First-principles data

Zn₂WO₅ (P2₁2₁2₁), no spin by r2SCAN -> mass density 5.98 g cm⁻³, cohesive energy 5.11 eV per atom
CuGaO (C2/m) by r2SCAN -> mass density 7.21 g cm⁻³, energy relative to competing phases 45 meV/atom, cohesive energy 4.35 eV per atom, N(E_F) 0.13 per eV per atom
Ti₃OsIr (I4mm) by PBEsol -> mass density 11.90 g cm⁻³, energy relative to competing phases 17 meV/atom, N(E_F) 0.37 per eV per atom
NaCl-type lithium bromide by r2SCAN -> mass density 3.50 g cm⁻³, energy relative to competing phases 7 meV/atom, cohesive energy 3.19 eV per atom [observed: density = 3.46 g/cm³ (rock-salt), cohesive energy = 3.25 eV per atom (from formation heats)]
YFeC (Pnma) by r2SCAN -> mass density 5.85 g cm⁻³, cohesive energy 5.60 eV per atom, N(E_F) 0.044 per eV per atom
Zn₂AuSbO₆ (I2₁2₁2₁) by r2SCAN+rVV10 -> mass density 7.70 g cm⁻³, energy relative to competing phases 97 meV/atom, cohesive energy 3.92 eV per atom
Ca3Ag4Si3 (Amm2) by r2SCAN -> mass density 5.22 g cm⁻³, energy relative to competing phases 25 meV/atom, cohesive energy 3.55 eV per atom, N(E_F) 0.29 per eV per atom
Li₃Y₂Fe₅Te₁₀ (C2/m) by r2SCAN -> mass density 5.82 g cm⁻³, cohesive energy 3.58 eV per atom, N(E_F) 0.448 per eV per atom